DFT results

According to PBE+D4, ordered Al<sub>0.5</sub>Ga<sub>0.5</sub>Sb (#115) has a formation energy referenced to the F-43m phases of GaSb and AlSb of 4.730 meV atom⁻¹.